Simulation summary

Q: What does HSE06 give for Y substituting for Sr (site 2 of 4) in Sr7Ca3 in P-1 (1 in 21)?
A: The density of states N(E) averaged over approximately EF ± 0.4 eV is 0.999 states/eV per atom.

Task: estimate the PBEsol result for niobium substituting for zirconium (site 1 of 2) in orthorhombic ZrNiSi (zirconium nickel silicide) in Imm2 (1 in 8).
Answer: density of states N(E) averaged over approximately EF ± 0.4 eV 0.565 states/eV per atom

Task: estimate the r2SCAN result for platinum substituting for copper in tetragonal Cu-In compound CuIn5 in I4/mcm (1 in 4).
Answer: density of states N(E) averaged over approximately EF ± 0.4 eV 0.323 states/eV per atom

Task: estimate the AM05 result for silicon substituting for carbon (6-fold site) in orthorhombic trichromium dicarbide in Cmcm (1 in 12).
Answer: density of states N(E) averaged over approximately EF ± 0.4 eV 0.837 states/eV per atom